Calculated properties

Calculations on MnRu2Co3 in C2/m, #12 (at the lattice parameters of MnFe2Co3) with HSE06 hybrid DFT yield a magnetic moment of 2.0 μB/atom.